Computed values

| crystal | space group | system | method | remark | result | experiment |
|---|---|---|---|---|---|---|
| Ti$_{2}$CN | Pmmn | neutral C vacancy (VC), 32-atom cell, from the pure elements | r2SCAN+rVV10 | doubtful: it includes the strain energy of another functional's geometry | E$_{form}$ 1.37 eV | - |
| Nb$_{2}$W$_{2}$Mo | I4/mmm | - | DFT (LDA) | - | heat of formation -0.10 eV atom⁻¹ | - |
| CdZnS$_{2}$ | P3m1 | substitutional N on the S site (NS) (next to 3 Cd and 1 Zn), 25% N | PBE0 | - | theoretical electronic gap between occupied and empty levels 0.000 eV | - |
| GaAlN$_{2}$ (11-20) surface | R3m | 7.8 Å film | HSEsol | - | electron affinity (EA) 3.29 eV | - |
| GeSn$_{3}$O$_{8}$ | Pmmm | - | DFT (LDA) | - | volume 11.1 Å³ per atom | - |
| θ-Al2O3 | C2/m | (100) surface, 11.6 Å film | HSEsol | - | E$_{vac}$ − E$_{VBM}$ 8.29 eV | - |
| Ti2GeO6 | C2 | - | DFT (LDA) | doubtful: it includes the strain energy of another functional's geometry | E$_{mix}$ (ref. GeO$_{2}$ and TiO$_{2}$, both P3221) 2.755 meV atom⁻¹ | - |
| Ga$_{3}$AlP$_{3}$As (010) surface | Cm | 5.9 Å film | DFT (PBEsol) | - | electron affinity (EA) 4.94 eV | - |
| Bi$_{2}$Te$_{2}$S | - | freestanding sheet | PBE+D3(BJ) | doubtful: it includes the strain energy of another functional's geometry | E$_{mix}$ (reference: Bi$_{2}$Te$_{3}$ and Bi$_{2}$S$_{3}$ sheets of the same type) 30.74 meV atom⁻¹ | - |
| KNa3Ga6 | I4mm | - | DFT (r2SCAN) | - | largest normal-mode wavenumber at the simulation cell's Brillouin-zone center 311.0 cm⁻¹ | - |
| D019 Ti$_{3}$In | - | - | DFT (LDA) | doubtful: the average over energy may be far from the value at the Fermi level itself, and can even change the other way | D(E) averaged from about 0.4 eV below to about 0.4 eV above E$_{F}$ 1.212 states/eV per atom | - |
| Cd$_{2}$SSe (100) surface | P4/nmm | 8.0 Å film | DFT (PBEsol) | - | electron affinity (EA) 4.63 eV | - |
| Ge$_{2}$Y$_{2}$Te$_{5}$ | P-3m1 | neutral Te vacancy (VTe) (next to 3 Y), 36-atom cell, from the pure elements | rev-vdW-DF2 | doubtful | E$_{form}$ 3.38 eV | - |
| PtPdSi$_{4}$ (11-20) surface | R-3m | 4.4 Å film | DFT (PBE) | - | specific surface energy 0.86 J/m^2 | - |
| Ru$_{2}$ZnSi | P4/mmm | substitutional Fe on the Ru site (FeRu), 25% Fe | DFT (PBE) | - | D(E) averaged from about 0.4 eV below to about 0.4 eV above E$_{F}$ 0.744 states/eV per atom; spin polarisation in the vicinity of the Fermi level -43.87 %; total spin magnetic moment of the cell 1.95 μB; maximum site-projected spin moment 1.550 μB | - |
| Nb3AsP2 | Imm2 | (010) surface, 15.2 Å film | AM05 | - | theoretical E$_{gap}$ 0.00 eV | - |
| Hf$_{6}$Al$_{2}$CN (110) surface | C2/m | 9.5 Å film | DFT (PBEsol) | - | WF 3.43 eV | - |
| rock-salt columbium carbide (001) surface | Fm-3m | 13.4 Å film | PET-OMAD-S (machine-learned potential) | - | specific surface energy 1.43 J/m^2 | NbC (Fm-3m): mean surface energy 2.35 J/m² |
| rock-salt scandium(III) nitride (001) surface | - | 18.0 Å film | DFT (r2SCAN) | - | electron affinity (EA) 3.48 eV | - |
| Sn5Si2Ge | I-42m | - | PET-MAD-S 1.6 (machine-learned potential) | - | bulk modulus B 50 GPa | - |
| KH$_{2}$N (100) surface | P4$_{2}$/ncm | 7.4 Å film | DFT (PBEsol) | - | specific surface energy 0.14 J/m^2 | - |
| Sn$_{2}$SSe$_{3}$ | Pm | freestanding sheet, 2 layers | rev-vdW-DF2 | doubtful | conduction-band effective mass 0.33 mₑ | - |
| cubic Laves phase CaPd$_{2}$ | - | neutral Pd vacancy (VPd), 24-atom cell, Pd-rich | DFT (PBEsol) | - | E$_{form}$ 1.89 eV | - |
| In4GaAs5 | R3m | Se substituting for As (site 3 of 5), 1 in 20 | PBE+D3(BJ) | doubtful: it includes the strain energy of another functional's geometry | energy of substitution -0.14 eV | - |
| indium monophosphide (InP) | I-4m2 | substitutional Pb on the In site (PbIn), under -0.5% of biaxial strain in the (001) plane, 1 in 16 | DFT (PBE) | doubtful | energy of substitution 1.31 eV | - |
| Sr4H7F | P-43m | - | DFT (r2SCAN) | - | bulk modulus B 41 GPa | - |
| Cd3Zn3Se3TeS2 | Cm | - | PET-OMat-S (machine-learned potential) | - | heat of formation -0.62 eV atom⁻¹ | - |
| rock-salt rubidium hydride (110) surface | - | 4.2 Å film | DFT (PBEsol) | - | E$_{vac}$ − E$_{VBM}$ 3.25 eV | - |
| Si$_{5}$C | I-4m2 | substitutional Co on the Si site (CoSi) (site 2 of 3), 1 in 45 | DFT (PBEsol) | - | energy of substitution -0.17 eV | - |
| Zr$_{2}$Mo$_{3}$WN$_{6}$ | Cm | - | DFT (PBEsol) | - | D(E) averaged from about 0.4 eV below to about 0.4 eV above E$_{F}$ 0.301 states/eV per atom; E$_{mix}$ (ref. ZrMo$_{2}$N$_{3}$ and ZrW$_{2}$N$_{3}$, both Cmc21) -1.898 meV atom⁻¹ | - |
| Ir$_{4}$SiGe$_{3}$ | R3 | substitutional Al on the Si site (AlSi), 1 in 4 | PET-OMat-S (machine-learned potential) | - | energy of substitution -0.68 eV | - |
| In3GaSe6 | R3 | - | DFT (r2SCAN) | doubtful: it includes the strain energy of another functional's geometry | heat of formation -0.60 eV atom⁻¹ | - |